- As3 La3 N2 Zn3 (012) (Pmmn, no. 59): DFT (r2SCAN) (remark: on (012), C next to La, H to N) energy of CH4's fragments side by side in r2SCAN -0.85 eV